Calculated properties

## Ca₃Ti₅SbO₁₂ (P1, triclinic), far pair
r2SCAN results
shortest Sb···Sb pair distance d_min: 5.032 Å